r²SCAN+D3 gives amorphous Si20Ge18Sb6S56 (remark: a learned potential made the glass) a formation energy of -0.415 eV/atom.
r²SCAN+rVV10 gives amorphous Sb37Ge32Te31 (remark: a learned potential made the glass) a density (d) of 5.744 g/cc, a modulus of elasticity in tension of 30.411 GPa, a mean coordination number (MCN) of 3.117, a bond length averaged over all bonds of 2.739 Å and a formation energy of 0.099 eV/atom.
HSE06 hybrid DFT predicts that a Sn vacancy (V<sub>Sn</sub>) in non-crystalline SnO<sub>2</sub> (remark: this method failed its lab check; a learned potential made the glass) has a site-to-site standard deviation of the ε(-3/-4) transition level relative to the valence band maximum of 0.46 eV.
r²SCAN+rVV10 predicts that non-crystalline Si–Al–O (21.4 at.% Si, 14.3 at.% Al and 64.3 at.% O) (remark: a learned potential made the glass) has an optical dielectric constant of 2.30 and a static permittivity ε<sub>s</sub> of 4.93.